Simulation summary

With PBE+D3(BJ), we obtain for alpha-tin(II) oxide in P4/nmm (+1% equibiaxial strain in (001)) a lowest Γ-point phonon frequency excluding acoustic modes (imaginary reported as negative) of 107.7 cm⁻¹. With DFT (PBE), we obtain for ScGaAl2O6 in R3 (+4.5% equibiaxial strain in (0001)) a lowest Γ-point phonon frequency excluding acoustic modes (imaginary reported as negative) of 170.6 cm⁻¹. Calculations on CoSb2 in Pa-3 with DFT (PBE) yield a lowest Γ-point phonon frequency excluding acoustic modes (imaginary reported as negative) of 44.31 cm⁻¹. With DFT (PBE), we obtain for Ga2BAs3 in Imm2 a lowest Γ-point phonon frequency excluding acoustic modes (imaginary reported as negative) of 75.45 cm⁻¹. With DFT (PBEsol), we obtain for Zr4C3Si in P63/mmc a lowest Γ-point phonon frequency excluding acoustic modes (imaginary reported as negative) of 56.10 cm⁻¹. With DFT (PBEsol), we obtain for EuAlGe in P-6m2 a lowest Γ-point phonon frequency excluding acoustic modes (imaginary reported as negative) of 56.68 cm⁻¹. Calculations on a nanosheet of Ga2SeS with DFT (PBEsol) yield a lowest Γ-point phonon frequency excluding acoustic modes (imaginary reported as negative) of 60.43 cm⁻¹. Calculations on HfZr2Nb2N5 in I4mm with SevenNet-l3i5 (machine-learned potential) yield a lowest Γ-point phonon frequency excluding acoustic modes (imaginary reported as negative) of 71.90 cm⁻¹.